Calculated properties

Formula  Symmetry  System  Functional  Remark  ω_max(Γ) [1/cm]
As3GaIn3Sb  #6  -  r2SCAN  without LO-TO splitting  223
SSeTe2Ti2  #156  -3.6% biaxial strain in the (0001) plane  rVV10  without LO-TO splitting  356
F6KRhSr  #149  -  r2SCAN  without LO-TO splitting  529
GaNb2P  #166  -  PET-MAD-S 1.6 (machine-learned potential)  without LO-TO splitting  407